Computed values

Within binary-encounter-Bethe (BEB) theory on Hartree-Fock orbitals with an ωB97M-V threshold, gaseous AsOCl (name: chlorooxoarsenic) (remark: not checked against measurements) is found to have a total EI cross section (100 eV) of 7.37 Å², a total EI cross section (200 eV) of 5.87 Å², a total EI cross section (500 eV) of 3.45 Å² and a total EI cross section (1000 eV) of 2.09 Å².

gaseous GeO(OH)2 (name: dihydroxooxogermanium) was studied in binary-encounter-Bethe (BEB) theory on Hartree-Fock orbitals with an ωB97M-V threshold (remark: not checked against measurements), where its total EI cross section (100 eV) equals 7.74 Å², its total EI cross section (200 eV) equals 6.56 Å², its total EI cross section (500 eV) equals 4.06 Å² and its total EI cross section (1000 eV) equals 2.51 Å².

gaseous GeF2Br (name: bromodifluorogermyl radical) was studied in binary-encounter-Bethe (BEB) theory on Hartree-Fock orbitals with an ωB97M-V threshold (remark: not checked against measurements), where its total EI cross section (100 eV) equals 7.83 Å², its total EI cross section (200 eV) equals 6.48 Å², its total EI cross section (500 eV) equals 3.96 Å² and its total EI cross section (1000 eV) equals 2.44 Å².

gaseous BCl2Br (name: bromodichloroborane) was studied in binary-encounter-Bethe (BEB) theory on Hartree-Fock orbitals with an ωB97M-V threshold (remark: not checked against measurements), where its total EI cross section (100 eV) equals 10.7 Å², its total EI cross section (200 eV) equals 8.25 Å², its total EI cross section (500 eV) equals 4.71 Å² and its total EI cross section (1000 eV) equals 2.82 Å².

gaseous PdOF (name: fluorooxopalladium) was studied in binary-encounter-Bethe (BEB) theory on Hartree-Fock orbitals with an ωB97M-V threshold (remark: not checked against measurements; Hartree-Fock's electronic state may differ from DFT's), where its total EI cross section (100 eV) equals 6.85 Å², its total EI cross section (200 eV) equals 6.17 Å², its total EI cross section (500 eV) equals 4.04 Å² and its total EI cross section (1000 eV) equals 2.56 Å².

gaseous TiCl2Br2 (name: dibromodichlorotitanium) was studied in binary-encounter-Bethe (BEB) theory on Hartree-Fock orbitals with an ωB97M-V threshold (remark: not checked against measurements; Hartree-Fock's electronic state may differ from DFT's), where its total EI cross section (100 eV) equals 15.3 Å², its total EI cross section (200 eV) equals 11.9 Å², its total EI cross section (500 eV) equals 6.83 Å² and its total EI cross section (1000 eV) equals 4.11 Å².

Within binary-encounter-Bethe (BEB) theory on Hartree-Fock orbitals with an ωB97M-V threshold, gaseous [TaCl5]2 (name: tantalum pentachloride dimer) (remark: not checked against measurements; Hartree-Fock's electronic state may differ from DFT's) is found to have a total EI cross section (100 eV) of 34.7 Å², a total EI cross section (200 eV) of 27.3 Å², a total EI cross section (500 eV) of 15.8 Å² and a total EI cross section (1000 eV) of 9.55 Å².

Within binary-encounter-Bethe (BEB) theory on Hartree-Fock orbitals with an ωB97M-V threshold, gaseous InFBr2 (name: dibromofluoroindium) (remark: not checked against measurements) is found to have a total EI cross section (100 eV) of 11.2 Å², a total EI cross section (200 eV) of 9.10 Å², a total EI cross section (500 eV) of 5.52 Å² and a total EI cross section (1000 eV) of 3.41 Å².